Task: estimate the PBEsol result for Cu2ZnTiS4 in No. 82 (remark: doubtful).
Answer: direction-averaged hole mass mh (harmonic mean) 1.093 m_e

Q: What does PBEsol give for thoreaulite (Ta2SnO6)?
A: The direction-averaged hole mass mh (harmonic mean) is 1.071 m_e.